compound, functional, remark, dissociation energy at 0 K [eV]
removal of one neutral iodine atom from gaseous ZnI2⁻ to leave ZnI⁻, ωB97M-V//ωB97X-D3(BJ), not checked against measurements, 2.13
RuH⁺ → H⁺ + Ru (gas phase), ωB97M-V//ωB97X-D3(BJ), not checked against measurements; a ground state's spin is unsure; an atom's spin-orbit lowering may be too small, 7.96